| Compound | Symmetry | Case | Theory | Remark | Result |
|---|---|---|---|---|---|
| tetrahydrofuran adsorbed on hydroxylated α-Al2O3(0001), with 15.3 bridging OH per nm² | - | 0.73 intact molecules per nm² | HSE06-D3//r2SCAN+rVV10 | not checked against measurements | E_slab+ads − E_slab − E_ads,free -0.70 eV |
| Al/Rh-terminated RhAl(110) with adsorbed NO | - | - | rev-vdW-DF2 | - | change in zero-point energy upon adsorption 0.06 eV; net charge of the adsorbed species by Bader analysis -0.45 e; adsorbate-induced work function change, one adsorbate per 1.01 nm² 0.12 eV; maximum harmonic vibrational wavenumber of the adsorbate 1575 1/cm |
| niobium metal | Im-3m, cubic | (110) cleavage, interlayer spacing 2.34 Å at the cleavage plane | DFT-r2SCAN | - | cohesive stress at a rigid separation of 0.15 Å 9.04 GPa; cohesive stress at a rigid separation of 0.3 Å 16.8 GPa; cohesive stress at a rigid separation of 0.45 Å 21.9 GPa; cohesive stress at a rigid separation of 0.6 Å 24.6 GPa; cohesive stress at a rigid separation of 0.8 Å 25.4 GPa; cohesive stress at a rigid separation of 1.05 Å 23.7 GPa |
| C2H6/MoSi2(110) (tetragonal phase, Mo/Si-terminated) | - | - | rev-vdW-DF2 | - | change in zero-point energy upon adsorption 0.01 eV; net charge of the adsorbed species by Bader analysis -0.02 e; adsorbate-induced work function change, one adsorbate per 1.25 nm² -0.30 eV; maximum harmonic vibrational wavenumber of the adsorbate 3028 1/cm |